DFT results

LiCaAs (P$\bar{6}$m2) was studied in WC, where its enthalpy of formation equals -0.93 eV per atom. ordered Ti$_{0.25}$Zr$_{0.75}$S$_{0.25}$Se$_{1.75}$ (P3m1) (+1% biaxial strain in the (0001) plane) was studied in TASK, where its computed electronic band gap equals 0.68 eV.